harmonic transition-state theory on optB88-vdW//rev-vdW-DF2 predicts that the reaction Rh(MeCp)(chd)* → Rh(chd)* + (MeCp)* on Rh(211) precovered with 7.9 NH per nm² (1.78 nm² cell, chd: 1,3-cyclohexadiene) (remark: the same calculation in rev-vdW-DF2 missed its lab check on clean surfaces' barriers; getting through the layer probably has a higher barrier; may be too fast, as any rise to the separated fragments isn't counted) has a log10(k$_f$/s⁻¹) at 200 °C of 2.3, a log10(k$_f$/s⁻¹) at 300 °C of 3.8, a log10(k$_f$/s⁻¹) at 400 °C of 4.9 and a log10 of the reactive uptake coefficient at 300 °C, excluding site blocking by the layer of -3.5. harmonic transition-state theory on optB88-vdW//rev-vdW-DF2 gives the reaction MoCp(CO)2(NO)* → MoCp(CO)(NO)* + CO* on Mo(321) precovered with 10.8 H per nm² (1.67 nm² cell) (remark: the same calculation in rev-vdW-DF2 missed its lab check on clean surfaces' barriers; an adsorbed state may be short-lived; may be too fast, as any rise to the separated fragments isn't counted) a log10(k$_f$/s⁻¹) at 200 °C of 7.7, a log10(k$_f$/s⁻¹) at 300 °C of 8.6 and a log10(k$_f$/s⁻¹) at 400 °C of 9.3.